Calculated properties

Within RPBE molecular dynamics, one impact of a neutral 50 eV Ar atom on rearranged form of amorphous Si3N4 with F and NH (incident at 30° from the normal, on a line that passes 1.59 Å from H 1.0 Å below the top and 1.66 Å from N 1.8 Å below the top, slab at 0 K) (remark: not checked against measurements; one trajectory, not a mean; a learned potential made the glass) is found to have a kinetic energy of the reflected Ar of 2.37 eV and a share of its energy that the reflected Ar keeps of 4.7 %.